Simulation summary

We ran DFT (PBEsol) on ordered In0.75Ga0.25 in Cmmm (remark: doubtful) and found that its mean Fermi velocity is 10.68 10⁵ m/s.
When MnFePd3Ni3 in Amm2 (+1.5% [010] uniaxial strain) is calculated with DFT (PBE), the density of states within about 0.2 eV of the Fermi level is 0.705 states/eV per atom, the spin polarisation near the Fermi level is -50.00 %, the largest spin moment on one atom is 3.689 μB, the energy relative to the unstrained cell is 1.327 meV/atom and the uniaxial stress, positive in tension is 2.122 GPa.